DFT results

According to r2SCAN meta-GGA, Y3Pt2Cd4 (space group C2/m) has a mean separation ⟨d⟩ between platinum and its 9 closest neighbors of 2.940 Å.

According to DFT (PBEsol), LaPt2Au2 (space group Immm) has a mean separation ⟨d⟩ between platinum and its 9 closest neighbors of 2.894 Å.